First-principles data

a shorted capacitor of tetragonal (P4mm) BaTiO3 (001) between Pt(001) electrodes, 17 cation planes thick, ending in TiO2, fcc Pt strained to fit the film, abrupt single-domain model, with Hf in place of all the outermost cations at its top interface, polarized toward the top interface, planes counted from the interface that the polarization points away from / r2SCAN+rVV10 (remark: not checked against measurements) / DOS at the Fermi level in cation layer 7 2e-05 per eV per cation / DOS at the Fermi level in cation layer 8 2.2e-07 per eV per cation / DOS at the Fermi level in cation layer 9 3.2e-06 per eV per cation / DOS at the Fermi level in cation layer 10 6.9e-08 per eV per cation / DOS at the Fermi level in cation layer 11 2.8e-05 per eV per cation / DOS at the Fermi level in cation layer 12 2.4e-06 per eV per cation
Pt(111)/w-Al₀.₆₇Sc₀.₃₃N(0001)/Pt(111) capacitor in short circuit, 8 cation planes thick, ordered alloy with zigzag chains of the rarer cation, fcc Pt strained to fit the film, abrupt single-domain model, polarized from bottom to top, with one added H atom in the layer of cation plane 2 from the bottom, one per 55 Å², neutral cell, planes counted from the interface that the polarization points away from / r2SCAN+rVV10 (remark: not checked against measurements) / DOS at the Fermi level in cation layer 7 0.0088 per eV per cation / DOS at the Fermi level in cation layer 8 0.017 per eV per cation